When anatase TiO2 (001) (bulk I41/amd, free-standing slab, 6 cation layers) (2×2 lateral supercell (A = 57 Å²), top and bottom surfaces each carrying 1 H2O) is calculated with r2SCAN+rVV10 (remark: not checked against measurements; these methods wrongly put other TiO2 phases below rutile), the formation energy from bulk rutile (P42/mnm) and free H2O molecules at 0 K is 281.3 meV per cation and the ΔE_bulk of the parent crystal vs. rutile (P42/mnm) is -4.3 meV per cation.
When free-standing GeO2 in the rutile structure (P42/mnm, (110) slab, thickness = 4 cation layers) (2×1 lateral supercell (A = 36 Å²), top and bottom surfaces each carrying 5 H2O) is calculated with r2SCAN+rVV10 (remark: not checked against measurements), the formation energy from bulk rutile (P42/mnm) and free H2O molecules at 0 K is -274.6 meV per cation.